Calculated properties

* BaO2 (Cmcm): DFT (PBEsol) density 4.706 g/cm³, mean distance to the nearest neighbour 1.853 Å, lattice constant a 5.994 Å, lattice constant b 7.720 Å, lattice constant c 5.164 Å, mean distance from the Ba site to its 8 nearest neighbours 2.672 Å; vs observed: BaO2 (tetragonal, I4/mmm): density 5.43 g/cm³
* CsGaPH (P3m1): DFT (PBEsol) formation energy -0.37 eV per atom
* Ru3Rh2Ag (P3m1): DFT (PBEsol) elastic constant C33 466.0 GPa, elastic constant C44 97.92 GPa, Drude plasma energy (mean over directions) 6.902 eV, Drude plasma energy (in the basal plane) 7.712 eV, Drude plasma energy (along c) 4.894 eV, resistivity times mean free path, ρλ (mean over directions) 5.506 10⁻¹⁶ Ω m²
* BaSr2Ca2O5 (C2/m): DFT (r2SCAN) static dielectric constant 25.5